First-principles data

Calculations on the reaction Si-H + HCl → Si-Cl + H2 of one molecule with one Si-H bond in Si-rich a-SiN:H with 13 at.% H (Si52N56H16 model) (local environment of one 1.48 Å bond selected for an energetically low transition state: target Si linked to 1 H and 3 N, outgoing H to 1 Si) with transition-state theory on r2SCAN+rVV10 (remark: not checked against measurements; the glass is a bond-switching model; no tunnelling or back reaction) yield a log10 of the frequency factor in s⁻¹ at 25 °C, zero-point term included of 13.0, a decadic logarithm of the rate coefficient in s⁻¹ for a molecule in the site neighbouring the bond at 400 °C of 4.5, a log10 of the rate in s⁻¹, normalized per bond, at the equilibrium gas loading for 1 bar and 400 °C of -0.1, a log10 of the frequency factor in s⁻¹ at 400 °C, zero-point term included of 12.9, a decadic logarithm of the rate coefficient in s⁻¹ for a molecule in the site neighbouring the bond at 900 °C of 8.1 and a log10 of the rate in s⁻¹, normalized per bond, at the equilibrium gas loading for 1 bar and 900 °C of 2.6.